DFT results

PBEsol+D3(BJ) run on CaGa3 (No. 221) finished: min. optical phonon freq. at Γ (imag. as negative) = 96.68 cm⁻¹
rVV10 run on GeClBr (Pmn21) finished: min. optical phonon freq. at Γ (imag. as negative) = 36.77 cm⁻¹
BEEF-vdW run on CuAu-ordered CuInS2, +2% (100) biaxial strain finished: min. optical phonon freq. at Γ (imag. as negative) = 61.67 cm⁻¹
GFN1-xTB (tight binding) run on h-BN (P63/mmc), +4.5% shear strain between [0001] and [1-100] finished: min. optical phonon freq. at Γ (imag. as negative) = 10.70 cm⁻¹
r2SCAN run on Mg2Be3S2Se3 (No. 160) finished: min. optical phonon freq. at Γ (imag. as negative) = 47.50 cm⁻¹, direction-averaged optical dielectric constant = 4.811, zero-frequency electronic refractive index (directional average) = 2.193, extraordinary minus ordinary refractive index = -0.018
HSE06 run on CsRb3Tl2Ag2Te4 (No. 6) finished: min. optical phonon freq. at Γ (imag. as negative) = 19.96 cm⁻¹
r2SCAN run on AgHg2InSe4 (No. 121) finished: min. optical phonon freq. at Γ (imag. as negative) = 20.38 cm⁻¹
PBEsol run on SrCaCdAsSb (No. 36), uniaxial strain ∥ [100]: +2% finished: min. optical phonon freq. at Γ (imag. as negative) = 47.82 cm⁻¹
PET-OMat-S (machine-learned potential) run on NaAsS2 (No. 6) finished: min. optical phonon freq. at Γ (imag. as negative) = 89.22 cm⁻¹
PBEsol run on BaIrNiCu (No. 160), +0.8% (0001) biaxial strain finished: min. optical phonon freq. at Γ (imag. as negative) = 47.72 cm⁻¹
PET-OMAD-S (machine-learned potential) run on ramsdellite TiO2, at 5 GPa finished: min. optical phonon freq. at Γ (imag. as negative) = 81.11 cm⁻¹
r2SCAN run on Cu2CdSnSe3Te (Cm), -1.5% biaxial strain in the (010) plane, other dimensions held finished: min. optical phonon freq. at Γ (imag. as negative) = 42.80 cm⁻¹